Relaxed structures from a DFT study of interstitial Ca at the 30° Shockley partial in Si (Fd-3m)

They can include metastable forms and reference structures, such as a clean host or a free molecule. Learned potentials proposed many of the starting structures, and made any amorphous part.

The defect in the perfect supercell (CaSi576), relaxed in r2SCAN:
577
Lattice="20.0042 -18.8602 0 20.0042 18.8602 0 0 0 15.3993" pbc="T T T"
Si 22.226 -15.715 -0.002
Si 22.222 -13.358 0.001
Si 24.444 -12.575 0.004
Si 17.776 -10.212 0
Si 24.439 -10.218 0.005
Si 19.999 -9.429 0.002
Si 26.661 -9.433 0.01
Si 19.996 -7.072 0.003
Si 26.635 -7.075 0.016
Si 15.555 -6.285 0.001
Si 22.217 -6.287 0.005
Si 28.847 -6.279 0.036
Si 15.556 -3.929 0.002
Si 22.218 -3.93 0.005
Si 28.86 -3.923 0.01
Si 11.112 -3.142 -0.001
Si 17.778 -3.145 0.004
Si 24.438 -3.142 0.006
Si 31.073 -3.121 0.03
Si 11.112 -0.786 0.002
Si 17.779 -0.788 0.005
Si 24.441 -0.785 0.004
Si 31.095 -0.765 0.003
Si 37.79 -0.768 -0.001
Si 6.667 -0.001 -0.001
Si 13.335 -0.002 0.004
Si 20.001 -0.004 0.005
Si 26.661 0.004 0.002
Si 33.311 0.035 0.024
Si 6.664 2.356 0.001
Si 13.335 2.354 0.006
Si 20.003 2.352 0.005
Si 26.665 2.361 -0.001
Si 33.326 2.388 0.003
Si 8.887 3.138 0.004
Si 15.559 3.136 0.007
Si 22.224 3.141 0.003
Si 8.883 5.494 0.007
Si 15.56 5.492 0.009
Si 22.227 5.498 0.001
Si 11.108 6.273 0.01
Si 17.786 6.268 0.01
Si 11.098 8.628 0.016
Si 17.797 8.622 0.012
Si 13.331 9.384 0.02
Si 20.014 9.421 0
Si 20.025 11.778 -0.001
Si 17.816 15.735 -0.001
Si 35.602 -3.874 0.065
Si 13.292 11.724 0.078
Si 15.656 12.493 0.171
Si 18.889 -15.713 1.921
Si 18.887 -13.356 1.923
Si 25.556 -13.361 1.929
Si 14.441 -12.567 1.922
Si 21.11 -12.573 1.926
Si 14.443 -10.211 1.923
Si 21.108 -10.216 1.928
Si 27.773 -10.22 1.934
Si 9.999 -9.425 1.92
Si 16.665 -9.428 1.924
Si 23.329 -9.431 1.931
Si 29.995 -9.436 1.938
Si 10.002 -7.068 1.92
Si 16.665 -7.071 1.926
Si 23.32 -7.074 1.934
Si 29.978 -7.08 1.943
Si 12.223 -6.284 1.923
Si 18.887 -6.287 1.928
Si 25.536 -6.285 1.941
Si 5.557 -3.927 1.92
Si 12.223 -3.928 1.924
Si 18.888 -3.93 1.929
Si 25.541 -3.928 1.934
Si 32.213 -3.925 1.929
Si 7.78 -3.142 1.921
Si 14.445 -3.144 1.927
Si 21.109 -3.145 1.93
Si 27.758 -3.138 1.938
Si 1.112 -0.783 1.92
Si 7.778 -0.785 1.924
Si 14.446 -0.787 1.929
Si 21.111 -0.789 1.929
Si 27.768 -0.781 1.929
Si 34.445 -0.766 1.928
Si 3.335 0.001 1.921
Si 10.001 -0.001 1.926
Si 16.669 -0.004 1.93
Si 23.331 -0.001 1.929
Si 29.987 0.013 1.931
Si 36.671 0.008 1.923
Si 3.332 2.358 1.924
Si 10 2.355 1.929
Si 16.67 2.352 1.932
Si 23.334 2.356 1.927
Si 29.994 2.369 1.924
Si 36.669 2.366 1.921
Si 5.554 3.143 1.926
Si 12.224 3.137 1.932
Si 18.893 3.133 1.932
Si 25.554 3.146 1.924
Si 32.215 3.162 1.928
Si 12.223 5.493 1.935
Si 18.897 5.488 1.933
Si 25.558 5.502 1.922
Si 32.22 5.516 1.923
Si 7.774 6.283 1.931
Si 14.45 6.268 1.938
Si 21.117 6.281 1.927
Si 27.778 6.292 1.921
Si 14.448 8.622 1.947
Si 21.121 8.639 1.926
Si 27.782 8.648 1.92
Si 16.68 9.381 1.944
Si 23.341 9.43 1.922
Si 23.346 11.787 1.921
Si 18.939 12.577 1.932
Si 25.566 12.576 1.92
Si 18.905 14.935 1.93
Si 21.127 15.719 1.92
Si 32.194 -6.283 1.962
Si 34.431 -3.124 1.952
Si 16.748 11.729 2.05
Si 20.001 -16.5 3.846
Si 22.224 -15.716 3.848
Si 15.553 -13.354 3.846
Si 17.776 -12.571 3.848
Si 11.108 -10.207 3.846
Si 17.775 -10.214 3.85
Si 13.331 -9.426 3.847
Si 13.333 -7.069 3.848
Si 8.893 -6.283 3.845
Si 8.892 -3.926 3.846
Si 4.45 -3.141 3.845
Si 11.113 -3.143 3.849
Si 4.446 -0.784 3.846
Si 31.106 -0.78 3.848
Si 37.784 -0.781 3.845
Si -0.001 0.003 3.844
Si 6.668 0.001 3.849
Si 33.326 0.013 3.85
Si 26.664 2.361 3.849
Si 33.331 2.37 3.846
Si 35.556 3.15 3.846
Si 28.884 3.152 3.848
Si 28.888 5.509 3.846
Si 24.448 6.287 3.847
Si 31.109 6.298 3.847
Si 24.452 8.644 3.846
Si 26.672 9.434 3.845
Si 26.678 11.79 3.843
Si 22.245 12.575 3.849
Si 22.235 14.932 3.846
Si 17.782 15.722 3.846
Si 22.222 -13.359 3.85
Si 24.445 -12.574 3.853
Si 24.441 -10.217 3.855
Si 19.997 -9.43 3.852
Si 26.663 -9.431 3.858
Si 19.993 -7.073 3.854
Si 26.654 -7.074 3.86
Si 15.554 -6.285 3.85
Si 22.213 -6.287 3.858
Si 28.873 -6.284 3.863
Si 15.555 -3.929 3.852
Si 22.215 -3.93 3.857
Si 28.88 -3.927 3.855
Si 35.565 -3.924 3.856
Si 17.777 -3.146 3.854
Si 24.435 -3.142 3.858
Si 31.101 -3.138 3.853
Si 11.113 -0.786 3.851
Si 17.779 -0.79 3.855
Si 24.44 -0.785 3.855
Si 13.335 -0.003 3.854
Si 20.001 -0.007 3.855
Si 26.66 0.004 3.853
Si 20.004 2.348 3.854
Si 6.666 2.358 3.851
Si 13.335 2.353 3.856
Si 8.889 3.142 3.853
Si 15.559 3.132 3.859
Si 22.224 3.14 3.852
Si 8.887 5.499 3.856
Si 15.562 5.487 3.862
Si 22.228 5.497 3.85
Si 11.111 6.282 3.858
Si 17.787 6.264 3.861
Si 11.107 8.639 3.86
Si 17.795 8.618 3.868
Si 13.33 9.422 3.861
Si 20.012 9.423 3.851
Si 13.326 11.779 3.864
Si 20.03 11.781 3.859
Si 15.543 12.578 3.878
Si 18.889 -15.714 5.77
Si 18.888 -13.357 5.772
Si 25.557 -13.36 5.777
Si 14.441 -12.568 5.77
Si 21.111 -12.573 5.774
Si 14.442 -10.211 5.772
Si 21.109 -10.216 5.777
Si 27.776 -10.217 5.781
Si 9.998 -9.422 5.77
Si 16.665 -9.428 5.774
Si 23.33 -9.43 5.779
Si 29.998 -9.43 5.782
Si 10.002 -7.067 5.771
Si 16.663 -7.071 5.776
Si 23.325 -7.073 5.781
Si 29.993 -7.073 5.781
Si 12.224 -6.284 5.773
Si 18.883 -6.287 5.778
Si 25.545 -6.285 5.782
Si 32.214 -6.282 5.779
Si 5.563 -3.927 5.769
Si 12.223 -3.928 5.774
Si 18.885 -3.93 5.779
Si 25.549 -3.928 5.78
Si 32.219 -3.924 5.774
Si 7.784 -3.141 5.771
Si 14.445 -3.144 5.777
Si 21.106 -3.145 5.78
Si 27.77 -3.138 5.778
Si 34.439 -3.133 5.769
Si 1.112 -0.783 5.768
Si 7.78 -0.784 5.773
Si 14.446 -0.788 5.779
Si 21.11 -0.789 5.78
Si 27.773 -0.781 5.775
Si 34.444 -0.775 5.768
Si 3.335 0.002 5.77
Si 10.002 0 5.776
Si 16.669 -0.007 5.78
Si 23.33 0 5.779
Si 29.994 0.008 5.771
Si 36.669 0.006 5.767
Si 16.671 2.348 5.782
Si 3.332 2.359 5.773
Si 10.001 2.357 5.778
Si 23.334 2.357 5.777
Si 29.997 2.365 5.77
Si 36.669 2.363 5.769
Si 5.555 3.144 5.775
Si 12.224 3.14 5.78
Si 18.895 3.128 5.78
Si 25.554 3.147 5.774
Si 32.218 3.156 5.768
Si 12.223 5.497 5.781
Si 18.901 5.482 5.78
Si 25.557 5.503 5.772
Si 32.221 5.512 5.769
Si 7.776 6.286 5.78
Si 14.447 6.279 5.782
Si 21.119 6.28 5.776
Si 27.777 6.294 5.77
Si 14.447 8.636 5.781
Si 21.123 8.638 5.773
Si 27.781 8.65 5.77
Si 16.669 9.421 5.778
Si 23.344 9.429 5.771
Si 16.678 11.781 5.774
Si 23.357 11.786 5.768
Si 18.9 12.577 5.769
Si 25.574 12.576 5.769
Si 18.898 14.934 5.767
Si 21.121 15.72 5.767
Si 20.002 -16.499 7.694
Si 22.225 -15.715 7.697
Si 15.553 -13.353 7.694
Si 22.223 -13.358 7.699
Si 17.776 -12.57 7.696
Si 24.445 -12.573 7.702
Si 11.109 -10.207 7.694
Si 17.776 -10.213 7.699
Si 24.442 -10.216 7.703
Si 13.332 -9.426 7.696
Si 19.998 -9.429 7.701
Si 26.664 -9.43 7.704
Si 13.333 -7.069 7.699
Si 19.993 -7.072 7.702
Si 26.657 -7.072 7.704
Si 8.894 -6.283 7.696
Si 15.554 -6.285 7.701
Si 22.213 -6.287 7.703
Si 28.877 -6.282 7.7
Si 8.892 -3.926 7.697
Si 15.555 -3.929 7.702
Si 22.216 -3.93 7.704
Si 28.883 -3.924 7.702
Si 35.566 -3.919 7.684
Si 4.453 -3.141 7.691
Si 11.113 -3.142 7.699
Si 17.776 -3.146 7.705
Si 24.437 -3.142 7.702
Si 31.105 -3.133 7.696
Si 4.448 -0.784 7.694
Si 11.112 -0.786 7.701
Si 17.778 -0.79 7.706
Si 24.441 -0.785 7.702
Si 31.108 -0.776 7.694
Si 37.786 -0.779 7.689
Si 0 0.004 7.692
Si 6.669 0.001 7.697
Si 13.335 -0.002 7.703
Si 20.001 -0.006 7.706
Si 26.662 0.006 7.698
Si 33.327 0.018 7.686
Si 20.005 2.349 7.706
Si 6.667 2.358 7.7
Si 13.335 2.354 7.705
Si 26.665 2.362 7.697
Si 33.331 2.373 7.69
Si 8.889 3.143 7.702
Si 15.558 3.135 7.705
Si 22.224 3.141 7.702
Si 28.885 3.154 7.692
Si 35.556 3.151 7.692
Si 8.887 5.5 7.704
Si 15.561 5.491 7.703
Si 22.228 5.497 7.701
Si 28.888 5.509 7.694
Si 11.111 6.284 7.705
Si 17.786 6.267 7.699
Si 24.449 6.287 7.698
Si 31.109 6.298 7.692
Si 11.108 8.641 7.704
Si 17.796 8.62 7.688
Si 24.453 8.644 7.696
Si 13.331 9.425 7.702
Si 20.012 9.424 7.696
Si 26.673 9.434 7.696
Si 13.331 11.782 7.692
Si 20.032 11.782 7.679
Si 26.679 11.79 7.695
Si 15.548 12.585 7.67
Si 22.247 12.575 7.687
Si 22.239 14.932 7.687
Si 17.784 15.725 7.687
Si 16.75 11.732 9.498
Si 18.891 -15.712 9.618
Si 18.888 -13.355 9.621
Si 25.557 -13.36 9.626
Si 14.442 -12.566 9.619
Si 21.111 -12.572 9.623
Si 14.443 -10.21 9.621
Si 21.109 -10.215 9.626
Si 27.774 -10.218 9.628
Si 9.999 -9.425 9.62
Si 16.666 -9.427 9.623
Si 23.33 -9.43 9.627
Si 29.997 -9.434 9.626
Si 10.002 -7.068 9.622
Si 16.665 -7.071 9.626
Si 23.321 -7.073 9.626
Si 29.985 -7.077 9.621
Si 12.223 -6.284 9.623
Si 18.886 -6.287 9.628
Si 25.538 -6.284 9.622
Si 32.202 -6.277 9.597
Si 5.56 -3.927 9.618
Si 12.223 -3.928 9.625
Si 18.887 -3.93 9.629
Si 25.545 -3.927 9.626
Si 32.218 -3.918 9.619
Si 7.781 -3.141 9.621
Si 14.445 -3.144 9.627
Si 21.109 -3.145 9.63
Si 27.763 -3.134 9.619
Si 34.434 -3.113 9.587
Si 1.115 -0.782 9.614
Si 7.779 -0.785 9.623
Si 14.445 -0.787 9.629
Si 21.111 -0.789 9.63
Si 27.771 -0.777 9.622
Si 34.446 -0.758 9.607
Si 3.337 0.002 9.618
Si 10.002 -0.001 9.626
Si 16.668 -0.003 9.63
Si 23.332 0 9.627
Si 29.99 0.019 9.612
Si 36.673 0.012 9.611
Si 3.333 2.359 9.621
Si 10 2.356 9.627
Si 16.669 2.354 9.63
Si 23.334 2.357 9.626
Si 29.994 2.374 9.616
Si 36.671 2.368 9.616
Si 5.555 3.143 9.624
Si 12.223 3.139 9.63
Si 18.893 3.135 9.629
Si 25.555 3.146 9.623
Si 32.215 3.164 9.609
Si 12.223 5.496 9.63
Si 18.896 5.492 9.627
Si 25.558 5.503 9.623
Si 32.221 5.517 9.616
Si 7.775 6.285 9.628
Si 14.449 6.272 9.629
Si 21.117 6.282 9.625
Si 27.779 6.292 9.62
Si 14.448 8.629 9.618
Si 21.122 8.639 9.621
Si 27.782 8.648 9.62
Si 16.681 9.383 9.616
Si 23.342 9.43 9.62
Si 23.349 11.787 9.614
Si 18.941 12.579 9.604
Si 25.569 12.576 9.617
Si 18.911 14.937 9.601
Si 21.132 15.72 9.61
Si 15.665 12.508 11.377
Si 20.004 -16.495 11.543
Si 22.227 -15.714 11.546
Si 22.223 -13.357 11.548
Si 15.554 -13.35 11.544
Si 17.778 -12.568 11.546
Si 11.109 -10.209 11.546
Si 17.777 -10.212 11.548
Si 13.332 -9.426 11.547
Si 13.333 -7.069 11.549
Si 26.638 -7.073 11.546
Si 8.891 -6.283 11.546
Si 28.852 -6.275 11.526
Si 8.89 -3.927 11.546
Si 28.866 -3.918 11.546
Si 35.607 -3.868 11.469
Si 4.449 -3.142 11.543
Si 11.112 -3.142 11.549
Si 31.079 -3.112 11.519
Si 4.445 -0.785 11.544
Si 31.097 -0.758 11.539
Si 37.793 -0.767 11.533
Si 0.008 0.008 11.539
Si 6.667 0 11.547
Si 26.662 0.005 11.549
Si 33.314 0.041 11.513
Si 6.664 2.356 11.55
Si 26.665 2.362 11.548
Si 33.327 2.392 11.534
Si 28.886 3.151 11.545
Si 35.559 3.154 11.54
Si 28.889 5.508 11.545
Si 24.448 6.287 11.548
Si 31.11 6.295 11.544
Si 17.797 8.626 11.548
Si 24.451 8.644 11.545
Si 13.33 9.389 11.549
Si 20.014 9.422 11.547
Si 26.672 9.433 11.545
Si 13.294 11.73 11.485
Si 20.028 11.779 11.535
Si 26.675 11.79 11.544
Si 22.243 12.575 11.538
Si 22.233 14.932 11.539
Si 17.821 15.736 11.527
Si 24.445 -12.574 11.551
Si 24.44 -10.217 11.553
Si 19.999 -9.428 11.551
Si 26.663 -9.432 11.552
Si 19.996 -7.072 11.553
Si 15.555 -6.285 11.551
Si 22.217 -6.286 11.554
Si 15.555 -3.929 11.552
Si 22.218 -3.93 11.554
Si 17.777 -3.145 11.554
Si 24.439 -3.141 11.552
Si 11.112 -0.785 11.551
Si 17.779 -0.788 11.555
Si 24.442 -0.784 11.552
Si 13.335 -0.002 11.553
Si 20.001 -0.003 11.554
Si 13.335 2.355 11.555
Si 20.003 2.353 11.554
Si 8.888 3.139 11.552
Si 15.558 3.138 11.556
Si 22.224 3.141 11.552
Si 8.883 5.496 11.553
Si 15.56 5.495 11.557
Si 22.227 5.498 11.55
Si 11.108 6.275 11.556
Si 17.786 6.271 11.554
Si 11.098 8.631 11.55
Si 18.899 -15.703 13.47
Si 25.55 -13.366 13.477
Si 18.892 -13.348 13.472
Si 14.442 -12.568 13.47
Si 21.115 -12.568 13.474
Si 14.443 -10.211 13.472
Si 21.111 -10.212 13.476
Si 27.758 -10.234 13.481
Si 9.998 -9.425 13.47
Si 16.666 -9.428 13.474
Si 23.333 -9.429 13.478
Si 10.001 -7.068 13.471
Si 16.665 -7.071 13.475
Si 23.326 -7.072 13.479
Si 29.844 -7.124 13.481
Si 12.223 -6.284 13.473
Si 18.887 -6.287 13.477
Si 25.545 -6.283 13.48
Si 32.015 -6.345 13.487
Si 5.558 -3.928 13.469
Si 12.223 -3.928 13.474
Si 18.888 -3.93 13.478
Si 25.546 -3.926 13.479
Si 32.124 -3.858 13.474
Si 7.78 -3.142 13.471
Si 14.445 -3.143 13.476
Si 21.109 -3.144 13.479
Si 27.765 -3.135 13.477
Si 34.434 -2.925 13.46
Si 1.111 -0.785 13.467
Si 7.778 -0.785 13.473
Si 14.446 -0.787 13.478
Si 21.111 -0.788 13.479
Si 27.769 -0.778 13.475
Si 34.443 -0.618 13.467
Si 3.334 -0.001 13.469
Si 10.001 -0.001 13.476
Si 16.668 -0.003 13.479
Si 23.332 0 13.477
Si 29.989 0.013 13.472
Si 36.705 0.033 13.464
Si 3.329 2.356 13.472
Si 10 2.357 13.478
Si 16.67 2.353 13.481
Si 23.334 2.357 13.476
Si 29.995 2.369 13.471
Si 36.68 2.386 13.468
Si 5.552 3.138 13.475
Si 12.224 3.139 13.48
Si 18.893 3.136 13.48
Si 25.555 3.146 13.474
Si 32.217 3.156 13.469
Si 12.223 5.497 13.482
Si 18.896 5.492 13.48
Si 25.557 5.503 13.472
Si 32.222 5.512 13.47
Si 7.768 6.272 13.48
Si 14.449 6.277 13.484
Si 21.117 6.282 13.476
Si 27.778 6.292 13.47
Si 14.447 8.635 13.483
Si 21.122 8.639 13.473
Si 27.781 8.648 13.47
Si 9.98 9.387 13.484
Si 16.683 9.386 13.482
Si 23.342 9.43 13.47
Si 16.75 11.73 13.474
Si 23.346 11.787 13.467
Si 18.937 12.575 13.465
Si 25.566 12.576 13.468
Ca 14.437 13.365 13.474
Si 18.899 14.933 13.464
Si 21.122 15.717 13.464
Si 20.003 -16.496 15.396
Si 15.553 -13.351 15.396
Si 17.777 -12.569 15.397
Si 11.109 -10.209 15.395
Si 13.332 -9.426 15.397
Si 13.333 -7.07 15.398
Si 8.89 -6.283 15.395
Si 8.89 -3.927 15.396
Si 4.447 -3.142 15.393
Si 4.444 -0.785 15.395
Si 0.006 0.007 15.393
Si 28.885 3.151 15.397
Si 35.558 3.152 15.396
Si 28.889 5.507 15.395
Si 24.447 6.287 15.397
Si 31.11 6.295 15.395
Si 24.451 8.645 15.396
Si 26.671 9.433 15.395
Si 26.674 11.79 15.394
Si 22.241 12.574 15.393
Si 22.23 14.931 15.392
